formula, theory, remark, result
"beryllium-doped BP with a dopant concentration of 10^19 cm⁻³, grown at 975 °C and anion share 0.5", VASP (PBEsol), -, log10 hole carrier concentration (cm-3) 18.87; acceptor depth 0.0710 eV; decimal logarithm of the solubility in atoms per cubic centimetre 19.27; dopant supersaturation -0.118 eV
"magnesium-doped GaSb with a dopant concentration of 10^19.35 cm⁻³, annealed at 450 °C after growth at 625 °C, an anion share of 1 and a hydrogen partial pressure of 10^−2 bar", VASP (PBEsol), -, log10 hole carrier concentration (cm-3) 19.39; acceptor depth 0.0102 eV; log10 of the compensating charge concentration in cm⁻³ 14.24; dopant supersaturation -0.257 eV
"cubic (3C) SiC with aluminum doping of 10^19.3 cm⁻³, grown at 1200 °C, an anion share of 0.6 and a hydrogen pressure of 10^−1 bar", VASP (PBEsol with hybrid band edges), "hydrogen from H2 or its compound with the anion, whichever gives it the lower chemical potential", log10 hole carrier concentration (cm-3) 19.16; acceptor depth 0.0839 eV; log10 of the compensating charge concentration in cm⁻³ 17.97; dopant supersaturation 0.511 eV
"InAs incorporating 47% GaAs and 10^19.2 beryllium atoms per cm³, grown at 900 °C with anion share 0.8 under a hydrogen pressure of 10^−1 bar and subsequently heat-treated at 400 °C", our DFT code (r2SCAN), -, log10 hole carrier concentration (cm-3) 19.20; log10 of the compensating charge concentration in cm⁻³ 15.94; decimal logarithm of the solubility in atoms per cubic centimetre 20.06; dopant supersaturation -0.381 eV
"CuGaSe2, doped with 10^20.2 cm⁻³ Zn, grown at 800 °C with anion share 1 and copper share 1", HSE with 33% exact exchange, -, log10 hole carrier concentration (cm-3) 19.76; acceptor depth 0.0408 eV; dopant supersaturation -0.101 eV
Ga-doped Ge (10^19.8 cm⁻³) grown at 900 °C, VASP (PBEsol with hybrid band edges), -, log10 hole carrier concentration (cm-3) 19.80; acceptor depth 0.00817 eV
"cadmium-doped GaSe with a dopant concentration of 10^18.4 cm⁻³, grown at 900 °C and anion share 0.5", our DFT code (r2SCAN), -, log10 hole carrier concentration (cm-3) 17.78; log10 of the compensating charge concentration in cm⁻³ 15.99; dopant supersaturation -0.0285 eV
"GaAs, doped with 10^20.3 cm⁻³ Be and 10^18.2 cm⁻³ Te, grown at 600 °C with anion share 0.55", VASP (PBEsol), -, log10 hole carrier concentration (cm-3) 20.30; decimal logarithm of the solubility in atoms per cubic centimetre 20.54; dopant supersaturation -0.130 eV
"BAs-based alloy (BP fraction: 25%, dopant: Si, doping level: 10^17.44/cm³, growth temp.: 900 °C, anion share: 0)", "HSE (25% exact exchange, 33% in cubic BN) defect energies in mass action", -, log10 hole carrier concentration (cm-3) 17.34; log10 of the compensating charge concentration in cm⁻³ 13.29; dopant supersaturation -0.525 eV
"WSe2, doped with 10^20.6 cm⁻³ Nb, grown at 1100 °C with anion share 0.5", HSE06 defect energies in mass action, -, log10 hole carrier concentration (cm-3) 20.60; decimal logarithm of the solubility in atoms per cubic centimetre 21.03; dopant supersaturation -0.291 eV
silicon containing 10^16 Al atoms/cm³ and 10^18.1 As atoms/cm³ as grown in a 10^−3.5 bar hydrogen ambient at 400 °C, VASP (PBEsol with hybrid band edges), -, log10 hole carrier concentration (cm-3) 3.112; acceptor depth 0.0327 eV; decimal logarithm of the solubility in atoms per cubic centimetre 14.28; dopant supersaturation 0.115 eV
"sodium-doped SnSe with a dopant concentration of 10^18.9 cm⁻³, grown at 570 °C and anion share 1", our DFT code (r2SCAN), -, log10 hole carrier concentration (cm-3) 20.17; log10 of the compensating charge concentration in cm⁻³ 14.47; dopant supersaturation -0.369 eV
"arsenic-doped ZnTe with a dopant concentration of 10^19.7 cm⁻³, grown at 690 °C and anion share 0.2", VASP (PBEsol), -, log10 hole carrier concentration (cm-3) 19.70; acceptor depth 0.0447 eV; log10 of the compensating charge concentration in cm⁻³ 13.58; decimal logarithm of the solubility in atoms per cubic centimetre 20.15; dopant supersaturation -0.198 eV
"cadmium-doped GaP with a dopant concentration of 10^17 cm⁻³, grown at 900 °C and anion share 0", VASP (PBEsol), -, log10 hole carrier concentration (cm-3) 16.97; dopant supersaturation -0.287 eV
"Cu/Cl co-doped ZnTe (Cu: 10^20.6 cm⁻³, Cl: 10^16 cm⁻³, growth temperature: 1000 °C, anion share: 1)", our DFT code (r2SCAN), -, log10 hole carrier concentration (cm-3) 20.59; acceptor depth 0.0873 eV; decimal logarithm of the solubility in atoms per cubic centimetre 20.68; dopant supersaturation -0.0470 eV
"zinc-doped GaAs with a dopant concentration of 10^17.6 cm⁻³, grown at 500 °C and anion share 0.5", VASP (PBEsol), -, log10 hole carrier concentration (cm-3) 17.55; acceptor depth 0.0212 eV; dopant supersaturation -0.767 eV
"niobium-doped WS2 with a dopant concentration of 10^19.2 cm⁻³, grown at 700 °C and anion share 0.7", VASP (PBEsol), -, log10 hole carrier concentration (cm-3) 18.61; acceptor depth 0.110 eV; decimal logarithm of the solubility in atoms per cubic centimetre 20.61; dopant supersaturation -0.702 eV
"zinc-doped GaSb with a dopant concentration of 10^20.15 cm⁻³, grown at 700 °C and anion share 1", VASP (PBEsol), -, log10 hole carrier concentration (cm-3) 20.15; acceptor depth 0.0105 eV; dopant supersaturation -0.513 eV
"CdTe-based alloy (ZnTe fraction: 40%, dopant: Li, doping level: 10^17.75/cm³, growth temp.: 1000 °C, anion share: 1)", our DFT code (r2SCAN), -, log10 hole carrier concentration (cm-3) 19.27; decimal logarithm of the solubility in atoms per cubic centimetre 21.09; dopant supersaturation -1.04 eV
Ga-doped Si (10^19.9 cm⁻³) grown at 1200 °C, VASP (PBEsol), -, log10 hole carrier concentration (cm-3) 19.90; acceptor depth 0.0362 eV; decimal logarithm of the solubility in atoms per cubic centimetre 20.35; dopant supersaturation -0.174 eV
"magnesium-doped GaP with a dopant concentration of 10^16.8 cm⁻³, grown at 850 °C and anion share 0.8", our DFT code (r2SCAN), -, log10 hole carrier concentration (cm-3) 16.79; acceptor depth 0.0392 eV; dopant supersaturation -0.842 eV
"GaP, doped with 10^17.5 cm⁻³ Be and 10^17.3 cm⁻³ S, grown at 1000 °C with anion share 0", VASP (PBEsol), -, log10 hole carrier concentration (cm-3) 17.02; acceptor depth 0.0392 eV; log10 of the compensating charge concentration in cm⁻³ 17.3; dopant supersaturation -0.563 eV
"AlAs with 20% InAs, doped with 10^19 cm⁻³ Cd and 10^18.7 cm⁻³ Te, grown at 900 °C with anion share 0.73", VASP (PBEsol with hybrid band edges), -, log10 hole carrier concentration (cm-3) 17.77; decimal logarithm of the solubility in atoms per cubic centimetre 19.01; dopant supersaturation -0.00321 eV
GaAs doped with carbon to 10^15.5 atoms/cm³ and grown at a temperature of 550 °C (anion share 0.42), HSE (33% exact exchange) defect energies with PBEsol corrections in mass action, -, log10 hole carrier concentration (cm-3) 15.50